Formula; Symmetry; Method; Bulk modulus B [GPa]; experimental value
hexagonal Hf2N2S; P63/mmc; PET-MAD-S 1.6 (machine-learned potential); 169; -
tetragonal Cu2HgI4; P-42m; PET-OMAD-S (machine-learned potential); 22; -
orthorhombic Al2S2Se; Imm2; DFT-PBEsol; 33; -
KNaSr2Br6; R3; DFT-PBEsol; 19; -
monoclinic LaHTeS; Pm; DFT-r2SCAN; 31; -
tetragonal Pd2CuIn; P4/mmm; DFT-r2SCAN; 154; -
chalcopyrite CuGaSe2; I-42d; DFT-PBEsol; 71; bulk modulus = 71 GPa (chalcopyrite)
tetragonal LaOs2Al2B; P4/mmm; MACE-MPA-0 (machine-learned potential); 156; -
orthorhombic Li2CdCl2Br2; Cmmm; DFT-PBEsol; 25; -
C15 ZrCr2; Fd-3m; DFT-r2SCAN; 192; bulk modulus = 162 GPa (C15)
MnCoAl; P4/nmm; PET-OMat-S (machine-learned potential); 175; -
tetragonal HfTiRuZn; I4/mmm; PET-MAD-S 1.6 (machine-learned potential); 138; -